{"formula": "In-Ga-Zn oxide (amorphous, 2:3:1 metal atomic ratio)", "case": "O atom (bonded to 2 In and 1 Ga; 2.76 Å from the defect) at interstitial H (charge -1; as H on metal; nearest metals In at 2.0 Å, In at 2.0 Å, Ga at 2.6 Å, Zn at 3.2 Å and In at 3.3 Å)", "xc": "HSE06 on r2SCAN geometries", "remark": "such values missed their lab check; a learned potential made the glass; usually not the lowest form at this charge", "¹⁷O QCC (C_Q) [MHz]": 2.98}
{"formula": "amorphous gallium-zinc oxide (1:5 Ga:Zn)", "case": "O atom (bonded to 4 Zn at 1.92 to 2.03 Å), defect-free quenched configuration #6", "xc": "r2SCAN with semicore states", "remark": "such values missed their lab check; a learned potential made the glass", "¹⁷O QCC (C_Q) [MHz]": -0.96}
{"formula": "amorphous In-Ga-Zn oxide (In:Ga:Zn = 3:2:1)", "case": "O atom (bonded to 1 In, 1 Ga and 1 Zn; 3.31 Å from the defect) at an O vacancy (charge +2; the missing O was bonded to 1 In, 1 Ga and 1 Zn; nearest metals In at 2.2 Å, Ga at 2.5 Å, Zn at 2.7 Å, Zn at 2.7 Å and In at 3.5 Å)", "xc": "LAK on r2SCAN geometries", "remark": "such values missed their lab check; a learned potential made the glass", "¹⁷O QCC (C_Q) [MHz]": 4.09}
{"formula": "amorphous Ga-Zn oxide (Ga:Zn = 1:1)", "case": "O atom (bonded to 1 Ga and 3 Zn at 1.83 to 2.09 Å), defect-free, quenched sample 6", "xc": "LAK on r2SCAN geometries", "remark": "such values missed their lab check; a learned potential made the glass", "¹⁷O QCC (C_Q) [MHz]": -3.16}
{"formula": "non-crystalline InGaZnO4 formed by cooling at 3 kelvin per picosecond", "case": "O atom (bonded to 1 Ga and 3 Zn; 3.26 Å from the defect) at an O vacancy with one H 3.6 Å away (charge -1; as H on metal; the missing O was bonded to 2 In and 1 Zn; the metals nearest to the vacant site are Zn at 1.4 Å, Ga at 1.5 Å, In at 2.4 Å, Zn at 2.9 Å and Zn at 3.5 Å)", "xc": "LAK on r2SCAN geometries", "remark": "such values missed their lab check; a learned potential made the glass; metals trap two of the electrons, and in HSE06 such forms are almost never as stable as charge +1; the sign means little, as η is near 1", "¹⁷O QCC (C_Q) [MHz]": -2.30}
{"formula": "amorphous gallium-zinc oxide (5:1 Ga:Zn)", "case": "O atom (bonded to 3 Ga at 1.82 to 1.93 Å), defect-free quenched configuration #7", "xc": "r2SCAN with semicore states", "remark": "such values missed their lab check; a learned potential made the glass", "¹⁷O QCC (C_Q) [MHz]": 6.40}
{"formula": "In-Ga-Zn oxide (amorphous, 2:1:3 metal atomic ratio)", "case": "O atom (bonded to 1 In and 2 Zn; 2.97 Å from the defect) at an O vacancy holding one H (charge +1; as H on metal; the missing O was bonded to 1 Ga and 3 Zn; nearest metals Zn at 1.8 Å, Zn at 2.0 Å, Zn at 2.3 Å, Ga at 2.9 Å and Zn at 3.4 Å)", "xc": "DFT (r2SCAN)", "remark": "such values missed their lab check; a learned potential made the glass", "¹⁷O QCC (C_Q) [MHz]": 5.34, "asymmetry parameter η of the electric field gradient tensor": 0.63}
{"formula": "amorphous In-Ga oxide (In:Ga = 1:5)", "case": "O atom (bonded to 1 In and 2 Ga at 1.82 to 2.09 Å), defect-free, quenched sample 6", "xc": "LAK on r2SCAN geometries", "remark": "such values missed their lab check; a learned potential made the glass", "¹⁷O QCC (C_Q) [MHz]": 5.54}
{"formula": "amorphous In-Ga oxide (In:Ga = 1:2)", "case": "O atom (bonded to 2 In and 1 Ga; 2.47 Å from the defect) at an O vacancy (charge +2; the missing O was bonded to 2 In and 1 Ga; nearest metals In at 2.2 Å, In at 2.3 Å, Ga at 2.8 Å, Ga at 3.3 Å and Ga at 3.5 Å)", "xc": "LAK on r2SCAN geometries", "remark": "such values missed their lab check; a learned potential made the glass; includes a lasting rearrangement of the glass", "¹⁷O QCC (C_Q) [MHz]": 6.33}
{"formula": "amorphous indium-gallium oxide (2:1 In:Ga)", "case": "O atom (bonded to 3 In; 3.84 Å from the defect) at an O vacancy (charge 0; the missing O was bonded to 2 In and 1 Ga; nearest metals Ga at 1.6 Å, In at 1.9 Å, In at 2.6 Å, Ga at 3.1 Å and In at 3.6 Å)", "xc": "LAK on r2SCAN geometries", "remark": "such values missed their lab check; a learned potential made the glass", "¹⁷O QCC (C_Q) [MHz]": 6.31}
{"formula": "amorphous indium-zinc oxide (2:1 In:Zn)", "case": "O atom (bonded to 4 In; 3.09 Å from the defect) at interstitial H (charge +1; as a hydroxyl; nearest metals In at 2.6 Å, In at 2.6 Å, In at 2.7 Å, Zn at 2.8 Å and Zn at 2.9 Å)", "xc": "DFT (r2SCAN)", "remark": "such values missed their lab check; a learned potential made the glass", "¹⁷O QCC (C_Q) [MHz]": 2.78, "asymmetry parameter η of the electric field gradient tensor": 0.16}
{"formula": "amorphous indium-zinc oxide (1:2 In:Zn)", "case": "O atom (neighbours In at 2.05 Å (which has 4 O), In at 2.20 Å (6 O), In at 2.45 Å (6 O), In at 2.49 Å (6 O); 2.19 Å from the defect) at an O vacancy (charge +2; the missing O was bonded to 2 In and 2 Zn; nearest metals In at 2.2 Å, Zn at 2.2 Å, In at 2.3 Å, Zn at 2.8 Å and Zn at 3.4 Å)", "xc": "HSE06 on r2SCAN geometries", "remark": "such values missed their lab check; a learned potential made the glass", "¹⁷O QCC (C_Q) [MHz]": 4.97, "asymmetry parameter η of the electric field gradient tensor": 0.46}
{"formula": "amorphous indium-zinc oxide (5:1 In:Zn)", "case": "O atom (bonded to 2 In and 2 Zn at 1.96 to 2.39 Å), defect-free quenched configuration #4", "xc": "LAK on r2SCAN geometries", "remark": "such values missed their lab check; a learned potential made the glass; the sign means little, as η is near 1", "¹⁷O QCC (C_Q) [MHz]": 1.34}
{"formula": "In-Ga-Zn oxide (amorphous, 1:4:1 metal atomic ratio)", "case": "O atom (bonded to 1 In and 2 Ga; 2.87 Å from the defect) at an O vacancy holding one H (charge +1; as H on metal; the missing O was bonded to 1 In, 2 Ga and 1 Zn; nearest metals Ga at 1.8 Å, Zn at 2.1 Å, Ga at 2.3 Å, In at 2.4 Å and Ga at 3.5 Å)", "xc": "DFT (r2SCAN)", "remark": "such values missed their lab check; a learned potential made the glass", "¹⁷O QCC (C_Q) [MHz]": 5.74, "asymmetry parameter η of the electric field gradient tensor": 0.63}
{"formula": "In-Ga-Zn oxide (amorphous, 3:1:1 metal atomic ratio)", "case": "O atom (bonded to 1 In and 2 Ga; 2.79 Å from the defect) at an O vacancy holding one H (charge +1; as H on metal; the missing O was bonded to 2 In and 1 Ga; nearest metals Ga at 1.8 Å, In at 2.1 Å, In at 2.6 Å, In at 3.2 Å and In at 3.7 Å)", "xc": "DFT (r2SCAN)", "remark": "such values missed their lab check; a learned potential made the glass", "¹⁷O QCC (C_Q) [MHz]": 3.74, "asymmetry parameter η of the electric field gradient tensor": 0.58}
{"formula": "In-Ga-Zn oxide (amorphous, 4:1:1 metal atomic ratio)", "case": "O atom (bonded to 4 In; to 3 In without the defect; 3.70 Å from the defect) at an O vacancy (charge +2; the missing O was bonded to 2 In and 1 Zn; nearest metals Zn at 1.9 Å, In at 1.9 Å, In at 2.3 Å, In at 3.1 Å and In at 3.2 Å)", "xc": "DFT (r2SCAN)", "remark": "such values missed their lab check; a learned potential made the glass", "¹⁷O QCC (C_Q) [MHz]": 2.19, "asymmetry parameter η of the electric field gradient tensor": 0.66}
{"formula": "In-Ga-Zn oxide (amorphous, 10:1:1 metal atomic ratio)", "case": "O atom (bonded to 3 In and 1 Ga; 2.79 Å from the defect) at interstitial H (charge -1; as H on metal; nearest metals In at 1.8 Å, Ga at 2.3 Å, In at 2.9 Å, In at 2.9 Å and In at 3.7 Å)", "xc": "LAK on r2SCAN geometries", "remark": "such values missed their lab check; a learned potential made the glass; usually not the lowest form at this charge", "¹⁷O QCC (C_Q) [MHz]": 4.81}
{"formula": "amorphous In-Ga-Zn oxide (In:Ga:Zn = 1:2:1)", "case": "O atom (bonded to 1 In, 2 Ga and 1 Zn; 2.97 Å from the defect) at an O vacancy (charge +2; the missing O was bonded to 1 In, 1 Ga and 1 Zn; nearest metals Zn at 2.4 Å, Ga at 2.8 Å, In at 2.9 Å, Ga at 3.1 Å and Ga at 3.2 Å)", "xc": "HSE06 on r2SCAN geometries", "remark": "such values missed their lab check; a learned potential made the glass; the sign means little, as η is near 1", "¹⁷O QCC (C_Q) [MHz]": -2.68}
{"formula": "amorphous gallium-zinc oxide (2:1 Ga:Zn)", "case": "O atom (bonded to 2 Ga and 1 Zn; 3.19 Å from the defect) at an O vacancy (charge +2; the missing O was bonded to 2 Ga and 1 Zn; nearest metals Ga at 1.9 Å, Ga at 2.0 Å, Zn at 2.0 Å, Zn at 3.2 Å and Ga at 3.3 Å)", "xc": "HSE06 on r2SCAN geometries", "remark": "such values missed their lab check; a learned potential made the glass; includes a lasting rearrangement of the glass", "¹⁷O QCC (C_Q) [MHz]": 5.10}
{"formula": "amorphous Ga2O3 (a-Ga2O3)", "case": "O atom (bonded to 3 Ga at 1.85 to 1.96 Å), defect-free quenched configuration #5", "xc": "LAK on r2SCAN geometries", "remark": "such values missed their lab check; a learned potential made the glass", "¹⁷O QCC (C_Q) [MHz]": 4.69}